First-principles data

Q: What does r2SCAN+U give for Ag2ZnFeF7 (Imma)?
A: The density of states effective mass for electrons is 44 m0, the conduction band effective density of states N_c at 300 K is 7.3e+21 per cm³, the energy offset of the next same-spin conduction band is 0.00 eV, the effective mass of a hole (m*_h) is 25 m0, the hole DOS mass m_dh is 23 m0 and the VB effective density of states at 300 K is 2.7e+21 per cm³.

Q: What does DFT-r2SCAN give for Ag2Ta2(P2O7)3 (P63/m)?
A: The density of states effective mass for electrons is 1.9 m0, the conduction band effective density of states N_c at 300 K is 6.5e+19 per cm³, the ΔE to next CB is 0.00 eV, the hole DOS mass m_dh is 42 m0, the VB effective density of states at 300 K is 6.8e+21 per cm³ and the energy offset between the first and second valence bands is 0.00 eV.

Task: estimate the DFT-r2SCAN result for Na3Sc2PuSe6 (C2/m).
Answer: density of states effective mass for electrons 6.8 m0, conduction band effective density of states N_c at 300 K 4.5e+20 per cm³, energy offset of the next same-spin conduction band 0.03 eV, separation between the spin-up and spin-down conduction band minima 0.37 eV, effective mass of a hole (m*_h) 4.7 m0 and hole DOS mass m_dh 2.6 m0

Task: estimate the DFT-r2SCAN result for Na2CaPuF8 (I-4m2).
Answer: density of states effective mass for electrons 24 m0, conduction band effective density of states N_c at 300 K 3e+21 per cm³, energy offset of the next same-spin conduction band 0.00 eV, separation between the spin-up and spin-down conduction band minima 0.99 eV, effective mass of a hole (m*_h) 25 m0 and hole DOS mass m_dh 16 m0